Computed values

Calculations on Cu3SiO3 (P1) with r2SCAN yield a largest atomic moment of 0.60 μB, a magnetisation of 0.00 T and a size of the spin polarisation at Fermi level of 1 %. Calculations on Fe2PdSn (P3m1) with r2SCAN (remark: the magnetic order is undecided) yield a largest atomic moment of 3.08 μB, a magnetisation of 0.00 T, a size of the spin polarisation at Fermi level of 0.00 % and a lead of parallel spins over the best other order of -1 meV per magnetic atom. Calculations on CuHf2O5 (P-1) with r2SCAN yield a largest atomic moment of 0.64 μB, a magnetisation of 0.00 T and a lead of parallel spins over the best other order of -59.3 meV per magnetic atom. With r2SCAN+rVV10, we obtain for MoSi2O6 (C2/m) a largest atomic moment of 0.45 μB, a magnetisation of 0.00 T and a lead of parallel spins over the best other order of -3 meV per magnetic atom. Calculations on Mn4ZnGa3 (C2) with r2SCAN (remark: the magnetic order is undecided) yield a largest atomic moment of 3.56 μB, a magnetisation of 0.00 T, a size of the spin polarisation at Fermi level of 0.00 % and a lead of parallel spins over the best other order of -100 meV per magnetic atom. With r2SCAN+U+rVV10, we obtain for AuCrF7 (P-1) a largest atomic moment of 1.54 μB, a magnetisation of 0.00 T and a lead of parallel spins over the best other order of -1 meV per magnetic atom. With r2SCAN+U, we obtain for cubic rubidium trifluoromanganate a largest atomic moment of 4.26 μB, a magnetisation of 0.00 T and a lead of parallel spins over the best other order of -29 meV per magnetic atom. With r2SCAN+U, we obtain for Mn2CrOsO6 (R3) a largest atomic moment of 4.10 μB, a magnetisation of 1.10 T and a lead of parallel spins over the best other order of -138 meV per magnetic atom. Calculations on FeGaB (I41/amd) with r2SCAN yield a largest atomic moment of 1.46 μB, a magnetisation of 0.00 T, a size of the spin polarisation at Fermi level of 0.00 % and a lead of parallel spins over the best other order of -24 meV per magnetic atom. Calculations on MnAu6Zn (C2/m) with r2SCAN (remark: the magnetic order is undecided) yield a largest atomic moment of 4.27 μB, a magnetisation of 0.38 T, a size of the spin polarisation at Fermi level of 3 % and a lead of parallel spins over the best other order of 1 meV per magnetic atom. Calculations on Fr4MnCl6 (I4/mmm) with r2SCAN+U+rVV10 yield a largest atomic moment of 4.48 μB, a magnetisation of 0.00 T and a lead of parallel spins over the best other order of -27 meV per magnetic atom. With r2SCAN+rVV10, we obtain for GeV3OS4 (C2/m) a largest atomic moment of 1.80 μB and a magnetisation of 0.00 T.